formula  theory  remark  result
the gas-phase protolysis Ru(OH)2F3 + H2O → Ru(OH)3F2 + HF  CCSD(T)//ωB97X-D3(BJ)  the same calculation in ωB97M-V missed its lab check on activation energies; its basis overbinds saddles with such heavy atoms, so the barrier is probably too low  activation enthalpy at 298 K (from separated reactants, doublet path) -2.0 kJ/mol
the gas-phase protolysis RuOF4 + HI → RuOF3I + HF  PW6B95-D3(BJ)//ωB97X-D3(BJ)  the same calculation in ωB97M-V missed its lab check on activation energies; part of the path wasn't followed, so the barrier may be higher  activation enthalpy at 298 K (from separated reactants, singlet path) 38.4 kJ/mol
formation of CH3Si(CH3)2SiF2CH3 from Si(CH3)4 and SiF2 via gas-phase insertion  ωB97M-V//ωB97X-D3(BJ)  this method missed its lab check on activation energies  activation enthalpy at 298 K (from separated reactants, singlet path) 141.5 kJ/mol
protolytic elimination of CH4 from SiH(CH3)3 + CH3SH to form SiH(CH3)2(SCH3) in the gas phase  ωB97M-V//ωB97X-D3(BJ)  this method missed its lab check on activation energies  activation enthalpy at 298 K (from separated reactants, singlet path) 216.8 kJ/mol